DFT results

A (11-20)-oriented surface of trigonal TlAg₂NaSe₂ [P-3m1] (8.9 Å slab) was studied in PBEsol, where its computed E_g (direct) equals 0.665 eV.

Within PBEsol, the (010) surface of CsRb4Br5 [Immm] (10.4 Å film) is found to have a computed E_g (direct) of 4.278 eV.

A two-dimensional crystal of triclinic GaSe₂ [P-1] (4L) was studied in r2SCAN+D3(BJ), where its computed E_g (direct) equals 0.822 eV.

A (010)-oriented surface of monoclinic AlCdCuS₃ [Cm] (3.8 Å slab) was studied in HSE06, where its computed E_g (direct) equals 2.978 eV.